Computed values

ordered K0.5Na0.5I [No. 123] by PET-OMAD-S (machine-learned potential) => energy of mixing from NaI and KI in the Fm-3m structure 27.17 meV/atom